At the LAK on r2SCAN geometries level, an O atom (bonded to 1 In, 2 Ga and 1 Zn at 1.81 to 2.63 Å) in low-density amorphous InGaZnO₄ (5.24 g/cm³) (defect-free, melt-quenched sample 1) (remark: such values missed their lab check; a learned potential made the glass; the sign means little, as η is near 1) shows a C_Q(¹⁷O) of 2.80 MHz.